First-principles data

Within vdW-DF3-opt1, Na2LiP (P6_3/mmc) is found to have an enthalpy of formation of -0.50 eV/atom. Within DFT (LDA), Hg2SiSeS3 (P1) (remark: doubtful: it includes the strain energy of another functional's geometry) is found to have an enthalpy of formation of -0.44 eV/atom.